CaNbP2 [R-3m] was studied in r²SCAN+SOC, where its near-Fermi-level density of states (DOS, window half-width ≈ 0.2 eV) equals 0.553 states/eV per atom and its Fermi-surface average of v$_F$ equals 3.912 10⁵ m/s.

Within r²SCAN, O3-sodium cobalt oxide is found to have a volumetric mass density of 5.098 g/cm³, an average nearest-neighbor distance ⟨d$_{NN}$⟩ of 2.026 Å, a cell length a of 2.882 Å, a c-axis lattice parameter of 15.48 Å and an average distance from Na to its 6 nearest neighbors of 2.306 Å. As measured, it has a = 2.88, c = 15.58 Å (rhombohedral, ABCABC oxygen packing, powder).